Simulation summary

| formula | system | method | remark | thermodynamic threshold (T = 0 K) [eV] |
|---|---|---|---|---|
| electron-impact ion-pair formation from gas-phase GaH₃(AsH₃) producing GaH₃⁻ and AsH₃⁺ | - | r2SCAN-D4//ωB97X-D3(BJ) | not checked against measurements | 9.70 |
| the gas-phase dissociative electron attachment e⁻ + Te(SiMe3)F → TeF⁻ + SiMe3 | - | CCSD(T)//ωB97X-D3(BJ) | not checked against measurements | 0.68 |
| gas-phase ion-pair formation e⁻ + GaH2(SMe) → GaH(SMe)⁺ + H⁻ + e⁻ | - | B2GP-PLYP-D3(BJ)//ωB97X-D3(BJ) | not checked against measurements | 9.60 |
| gas-phase ion-pair formation e⁻ + InH3(py) → InH2(py)⁺ + H⁻ + e⁻ | py: pyridine | PBE0-D3(BJ)//ωB97X-D3(BJ) | not checked against measurements | 7.63 |
| gas-phase reaction e + RuCl₂ → RuCl + Cl⁺ + 2e | - | r2SCAN-D4//ωB97X-D3(BJ) | not checked against measurements | 17.25 |
| gas-phase dissociative electron attachment e⁻ + GeMe3F → GeMe3 + F⁻ | - | B2GP-PLYP-D3(BJ)//ωB97X-D3(BJ) | not checked against measurements | 2.41 |
| gas-phase dissociative electron attachment e⁻ + Se(SiMe3)Cl → SeCl⁻ + SiMe3 | - | B2GP-PLYP-D3(BJ)//ωB97X-D3(BJ) | not checked against measurements | 1.00 |
| gas-phase dissociative electron attachment e⁻ + H2 → H⁻ + H | parent molecule: hydrogen | B2GP-PLYP-D3(BJ)//ωB97X-D3(BJ) | not checked against measurements | 3.83 |
| loss of Cl⁻ from SiFCl₂Br on gas-phase electron attachment to leave neutral SiFClBr | - | PBE0-D3(BJ)//ωB97X-D3(BJ) | not checked against measurements | 1.10 |
| electron-impact fragmentation of Si(NH₂)₂ gas into the positive ion Si(NH₂)⁺ and the negative ion NH₂⁻ | - | r2SCAN-D4//ωB97X-D3(BJ) | not checked against measurements | 10.55 |
| the gas-phase dissociative electron attachment e⁻ + RhCl(CO)2 → RhCl(CO)⁻ + CO | - | PBE0-D3(BJ)//ωB97X-D3(BJ) | not checked against measurements | -0.74 |
| the gas-phase dissociative ionization e⁻ + BMe3(PH3) → BMe2(PH3) + CH3⁺ + 2 e⁻ | - | PBE0-D3(BJ)//ωB97X-D3(BJ) | not checked against measurements | 13.38 |